Calculated properties

Calculations on the initial uptake of (2,4-dimethylpentadienyl)(ethylcyclopentadienyl)ruthenium after the inhibitor trimethoxy(propyl)silane (100 Pa; a full layer wherever it stays) on adsorbate-free TiN(100) versus a-Si3N4 with coverages of 4.3 NH2 nm⁻² and 4.3 NH nm⁻² (precursor at 10 Pa) with transition-state theory on rev-vdW-DF2//r2SCAN+rVV10 (no better than guessing on published processes) (remark: this method missed its lab check on sticking probabilities; first steps on ideal surfaces, not a film's selectivity; one patch of a glass that a learned potential made; the limits are for a further step that takes 1 s or no time; the slab has a lower form; this approach missed its lab check on selectivity) yield a lower limit of log10 of the uptake rate on TiN(100) over that on Si3N4 (150 °C) of 0.1, a lower limit of log10 of the uptake rate on TiN(100) over that on Si3N4 (250 °C) of 3.3, a lower limit of log10 of the uptake rate on TiN(100) over that on Si3N4 (350 °C) of 1.1, a upper limit of log10 of the uptake rate on TiN(100) over that on Si3N4 (150 °C) of 10.7, a upper limit of log10 of the uptake rate on TiN(100) over that on Si3N4 (250 °C) of 7.4 and a upper limit of log10 of the uptake rate on TiN(100) over that on Si3N4 (350 °C) of 5.2.